Simulation summary

* Y3Cu3SiGe2 (space group P-62m): hybrid DFT (HSE06) (remark: without LO-TO splitting) highest Γ-point phonon frequency 270 1/cm
* Ta3Mn (space group Cmmm): PET-OMat-S (machine-learned potential) (remark: without LO-TO splitting) highest Γ-point phonon frequency 243 1/cm